{"formula": "BiCs2O4Tl", "sg": "I-4", "xc": "DFT-HSE06", "calculated direct band gap [eV]": 2.17, "calculated band-gap energy (incl. SOC) [eV]": 1.42, "calculated direct band gap with SOC [eV]": 1.84}
{"formula": "CaIn4O8Sr", "sg": "R3m", "xc": "DFT-HSE06", "calculated direct band gap [eV]": 2.24, "calculated band-gap energy (incl. SOC) [eV]": 2.22}